DFT results

CuAlS2 in #160 by TASK → calculated band gap 2.22 eV [observed: CuAlS2 (chalcopyrite, I-42d): band gap = 3.5 eV (direct)]
C2H6Cl2SO in #4 by HSE06+D3 → calculated band gap 3.87 eV
Ta2V3N5 in #187 by PBEsol+DMFT → calculated band gap 0.00 eV
BaCu2O2 in I41/amd, +3% biaxial strain in the (001) plane by HSE06 → calculated band gap 2.43 eV
Ca2AlBiO6 in #225 by HSE06 → calculated band gap 2.45 eV
C13H10N4O5 in C2, -1.5% biaxial strain in the (010) plane by HISS → calculated band gap 3.30 eV
CsCrSe2 in #166 by PBEsol → calculated band gap 0.82 eV
rhombohedral Sb2Te3, applied [1-100]–[0001] shear of +1.12% by r2SCANh → calculated band gap 0.50 eV [observed: unstrained Sb2Te3 (rhombohedral, R-3m): band gap = 0.3 eV]